According to harmonic transition-state theory on RPBE//rev-vdW-DF2, the reaction Ru(EtCp)(dmpd)* → Ru(CH3C(CH)CHC(CH2)CH3)(EtCp)* + H* on Ru(10-15) precovered with 5.9 O per nm² (1.69 nm² cell, dmpd: 2,4-dimethylpentadienyl) (remark: the layer rearranges into a higher form than its reference, and a lower one may exist; the search may have missed a lower arrangement of the layer; may be too fast, as any rise to the separated fragments isn't counted) has a log10 of the forward rate constant in s⁻¹ (200 °C) of 8.7, a log10 of the forward rate constant in s⁻¹ (300 °C) of 9.5, a log10 of the forward rate constant in s⁻¹ (400 °C) of 10.1 and a log10 of the reaction probability per collision from the gas (300 °C, if the layer doesn't block it) of -6.2.
According to HISS, Si on Al's site next to a vacancy of Al in wurtzite AlN (space group P63mc) (net spin 1 μB at charge -1 and 0 μB at charge -2, in a metastable form at charge -1) (remark: such barriers missed their lab check, and real ones can be far lower) has a classical capture barrier from the configuration-coordinate curves (electron capture at charge -1) of 1.99 eV, a Marcus capture barrier (electron capture at charge -1) of 1.98 eV and a Marcus capture barrier (hole capture at charge -2) of 1.18 eV.
According to r²SCAN+rVV10, the reaction O-H* + O-Mg(C5H5)* → (O)2Mg* + CpH (later ligand exchange; following O-H* + MgCp2 → O-Mg(C5H5)* + CpH; the grafted Mg is bonded to two O and one OH of the surface) on hydroxylated m-HfO₂(1̄11) with 2.3 terminal and 2.3 bridging OH per nm² (simulation box cross-sectional area: 1.31 nm2) has a H-C distance at the transition state (a bond that the reaction forms) of 1.21 Å, a O-H distance at the transition state (a bond that the reaction breaks) of 1.53 Å, a Mg-C distance at the transition state (a bond that the reaction breaks, shortest of 5) of 2.38 Å, a Mg-C distance at the transition state (a bond that the reaction breaks, longest of 5) of 2.82 Å and a Hf-C distance at the transition state (a bond that the reaction breaks) of 5.28 Å.
At the B3LYP-D4/C-PCM level, the third intermediate in the aqueous cleavage of the Si-N bond of Si(NH2)2(OH)-N(SiH3)2 (a cluster model of silicon nitride) by HF with HCl (3 further explicit waters, etchant at 1 mol/L, its parts already together, associative path; at this point: adduct) shows a Si-N distance (bond to the leaving group) of 1.800 Å, a Si-F distance (new bond) of 1.701 Å and an angle between the new bond and the bond to the leaving group of 93 degrees.
According to r2SCAN, vacancy-mediated Na diffusion in niobium(IV) carbide (space group Fm3̄m) (substitutional on the Nb site, paired with a Nb vacancy, chemical potentials limited by the elemental phases or spontaneous vacancy formation, competing compounds neglected) (remark: this method missed its lab check; an upper bound; diffusion in real samples may be far faster) has an activation energy of diffusion with equilibrium vacancies (Nb-rich) of 7.81 eV and an activation energy of diffusion with equilibrium vacancies (C-rich) of 7.75 eV.
According to r2SCAN, (111) cleavage with Mo replacing Co atoms at the fracture plane in cobalt disilicide (space group Fm3̄m) (fluorite prototype, 2.05 Mo/nm² or 1 per 4 primitive cells in the plane, uncharged cell, cleavage between planes with d = 1.53 Å, Si outermost on both fracture surfaces) has a rigid separation energy (rigidly separated, far apart) of 3.351 J/m².
According to ωB97M-V//ωB97X-D3(BJ), the reaction of Pt(CH₃)Cl(CO)₂ with HCl to form PtCl₂(CO)₂ and CH₄ in the gas phase (remark: this method missed its lab check on activation energies) has an activation enthalpy at 298 K (from separated reactants, singlet path) of 127.2 kJ/mol.
According to rev-vdW-DF2 with HSE06 band edges, the Ca_B defect in cubic boron phosphide (using elemental reference phases for the atomic chemical potentials) (remark: not converged with the cell's size; not checked against measurements) has a formation energy with Fermi level in mid gap of 5.32 eV and a most stable charge with Fermi level in mid gap of 0.00 e.
According to r2SCAN, interstitially incorporated Mg in amorphous NbN (relaxed from the largest voids, site-averaged) (remark: this method missed its lab check; a learned potential made the glass; the glass settled further at some sites; single hops understate the barrier to diffusion) has a barrier of the easiest single hop of 1.51 eV.
At the r²SCAN+rVV10 level, initially bare Ge(100), with buckled dimers (p(2×2)), after adsorbing 3.1 I per nm² (1.28 nm² cell) (remark: this method missed its lab check on level shifts) shows a highest occupied level of the slab's upper half (relative to vacuum) of -5.52 eV and a lowest unoccupied level of the slab's upper half (relative to vacuum) of -4.81 eV.
According to LAK on r²SCAN geometries, an O atom (bonded to 3 In and 1 Zn; 2.88 Å from the defect) at an O vacancy holding two H (charge +2; as one H on metal and a hydroxyl; the missing O was bonded to 4 In; nearest metals In at 2.1 Å, In at 2.3 Å, In at 2.3 Å, In at 2.6 Å and Ga at 3.5 Å) in amorphous In-Ga-Zn oxide (In:Ga:Zn = 3:1:2) (remark: such values missed their lab check; a learned potential made the glass) has a quadrupole coupling C_Q of ¹⁷O of 3.65 MHz.
According to TASK on r²SCAN geometries, Si₃Ge (space group P-4m2) in which O replaces 2.08% of the Si atoms (7.5×10²⁰ cm⁻³) (ordered alloy host, neutral dopants in a periodic supercell, site with 2 Si and 2 Ge neighbors, lattice fixed at undoped r2SCAN values, C2v site, without spin-orbit coupling) (remark: not checked against measurements) has a band velocity relative to the undoped band's (corrected for the array's band folding, conduction band, at the level that one electron per dopant would reach) of 0.90, a spectral weight kept by the unfolded band (conduction band, at the level that one electron per dopant would reach) of 85 %, a share of the band on O (conduction band, at the level that one electron per dopant would reach) of 1.4 % and a share of the band on the replaced atom before doping (conduction band, at the level that one electron per dopant would reach) of 1.5 %.
According to ωB97M-V//ωB97X-D3(BJ), the gas-phase dissociation Ru(NH2)(hfac)(CO)2⁺ → Ru(NH2)(CO)2⁺ + hfac (hfac: hexafluoroacetylacetonato) (remark: not checked against measurements; a ground state's spin is unsure) has a dissociation energy at 0 K of 3.50 eV.
According to HSE06 ΔSCF on r²SCAN+rVV10 geometries, an N atom (in C2H6N; bonded to 2 C, and to 2 Zn of the surface) of the adsorbed product of the step ZrCp(NMe2)3 → Zr(C5H5)(NMe2)2* + NMe2* on bare wurtzite ZnO(10-10) (coverage 0.75 per nm²) (remark: its lab check passed, but had no case like this; the product may have lower forms) has a core-level N 1s binding energy (from the vacuum level of the adsorbate-free surface, calibrated to one measured line) of 402.81 eV.
At the r2SCAN level, a near-interface Si dangling bond backed by three Si, HfSiO₄ on Si(001) (0.5 Å into the Si from interface 2, the lower (001) face of Si against HfSiO4, total charge 0, reaction: Si-H + H2O → Si-OH + H2) (remark: one path at one site in one model; not checked against measurements) shows a forward barrier of 1.29 eV, a reverse barrier of 1.74 eV and a reaction energy (final less initial state) of -0.45 eV.
At the G₀W₀@r²SCAN + r²SCAN relaxation energies level, B on O's site in rutile GeO2 (space group P42/mnm) (remark: an unsure finite-size correction; the host's gap may be too narrow; the carriers probably lie mostly on the host's atoms; not converged with the cell's size; not checked against measurements) shows a transition level above valence band (+5/+3) of 1.92 eV.
At the RPBE//rev-vdW-DF2 level, adsorbed [Mo(acac)2] on the (111) surface of molybdenum (acac: acetylacetonate) (remark: the same calculation in rev-vdW-DF2 missed its lab check) shows a formation energy (against Mo(s), CH4(g), H2O(g) and H2(g)) of 9.99 eV.
According to HSE06 on r²SCAN geometries, an In atom (bonded to 6 O; 2.82 Å from the defect) at interstitial H (charge -1; as H on metal; nearest metals In at 1.7 Å, Ga at 2.6 Å, In at 2.8 Å, In at 3.0 Å and In at 3.4 Å) in amorphous In-Ga mixed oxide with a molar In-to-Ga ratio of 2:1 (remark: such values missed their lab check, which had only other elements; a learned potential made the glass; usually not the lowest form at this charge; includes a lasting rearrangement of the glass) has a quadrupole coupling C_Q of ¹¹⁵In of -189 MHz.
At the LDA level, sphalerite-type GaN with Zn and W occupying 25% and 8.33% of the cation sublattice, respectively (unstressed, disorder represented by a single Ga₃₂Zn₁₂W₄N₄₈ quasirandom cell) (remark: not checked against measurements) shows a lattice constant a of 4.499 Å.
At the r²SCAN+rVV10//rev-vdW-DF2 level, the reaction Si2Cl6* → 2 SiCl3* on Ni-terminated δ-Ni2Si(100) (axes b < a < c) precovered with 13.4 Si per nm² (slab area 1.05 × 10⁻¹⁴ cm² per cell) (remark: not checked against measurements; the surface itself rearranges) shows a reaction energy (each species adsorbed separately) of -2.18 eV.
At the r²SCAN molecular dynamics level, the recoil ejection of H2O from the surface of reconstructed a-SiO₂ surface with free OH groups, further modified with 2.8 HCl per nm² (H₂O given 1.018 eV along the outward surface normal as one unit, without covalent bonds to the substrate, O 0.83 Å beneath the top atom, 1.45 nm² cell, T = 0 K, one MD run) (remark: may be off, as the trajectory didn't conserve energy well; a learned potential made the glass) shows a magnetic moment within the H2O's atomic spheres (at 16.3 fs) of 0.00 μB, a magnetic moment within the H2O's atomic spheres (at 32.8 fs) of 0.00 μB, a magnetic moment within the H2O's atomic spheres (at 49.3 fs) of 0.00 μB, a magnetic moment within the H2O's atomic spheres (at 68.8 fs) of 0.00 μB, a magnetic moment within the H2O's atomic spheres (at 88.3 fs) of 0.00 μB and a magnetic moment within the H2O's atomic spheres (at 109.3 fs) of 0.00 μB.
According to PBEsol on rescaled r²SCAN geometries, one F atom captured by the Mo monovacancy in molybdenum phosphide (space group P6̄m2) (F adjacent to 2 Mo and 4 P, including the cost of creating the Mo vacancy, relative to gas-phase F₂ and pure molybdenum) (remark: not checked against measurements) has a solution energy (without zero-point energy) of 1.36 eV and a solution energy (with zero-point energy from r2SCAN) of 1.39 eV.
According to PBEsol ΔSCF on r²SCAN+rVV10 geometries, a surface Ti atom (bonded to 4 O and Cl, and to F of the adsorbate; 2.6 Å below the adsorbate-free surface's top heavy atom) beside reacted F2 (split into 2 × F (on Ti)) on chlorinated rutile TiO2(110), with 2.6 terminal Cl and 2.6 bridging Cl per nm² (surface coverage 0.87 nm⁻²) (remark: its lab check passed, but had no case like this; its calibration, in a metal, may not carry over; other products may be lower; less sure, as electrons probably drifted into a level that the hole pulls down; less sure for a transition metal in a compound) has a core-level Ti 2p3/2 binding energy (from the vacuum level of the adsorbate-free surface, calibrated to one measured line) of 463.78 eV.
According to r2SCAN, the metal atom (of those within 4 Å) whose 1s level changes most at an O vacancy (charge +2) in low-density a-InGaZnO₄ model with ρ = 4.75 g·cm⁻³ (remark: such values missed their lab check, which had only other elements; a learned potential made the glass; some sites aren't minima in HSE06; some sites include a lasting rearrangement of the glass) has a size of the quadrupole coupling C_Q of ¹¹⁵In (mean over 14 sites where that is In) of 333 MHz, a size of the quadrupole coupling C_Q of ¹¹⁵In (lowest of 14 sites where that is In) of 174 MHz, a size of the quadrupole coupling C_Q of ¹¹⁵In (highest of 14 sites where that is In) of 610 MHz, a scatter (1σ) of the size of the quadrupole coupling C_Q of ¹¹⁵In (over 14 sites where that is In) of 117 MHz and a size of the quadrupole coupling C_Q of ¹¹⁵In (mean over the 4 sites where it's bonded to 5 O) of 221 MHz.